First-principles data

| Formula | Space group | Theory | Result |
|---|---|---|---|
| LuPt2B | P6222 | DFT-PBEsol | volumetric mass density 15.44 g/cc; density of states at the Fermi level 0.20 per eV per atom |
| tetragonal Li2SrMn2N2 | I41/amd | DFT-r2SCAN | volumetric mass density 3.96 g/cc; ΔE vs. competing phases -21 meV atom⁻¹; E_coh 3.60 eV per atom; density of states at the Fermi level 0.22 per eV per atom |
| MnFeSb2 | P-3m1 | DFT-r2SCAN | volumetric mass density 7.18 g/cc; ΔE vs. competing phases 82 meV atom⁻¹; E_coh 3.28 eV per atom; density of states at the Fermi level 0.94 per eV per atom |
| tetragonal NaGaTe2 | I4/mcm | DFT-r2SCAN | volumetric mass density 4.96 g/cc; ΔE vs. competing phases 8 meV atom⁻¹; E_coh 2.83 eV per atom |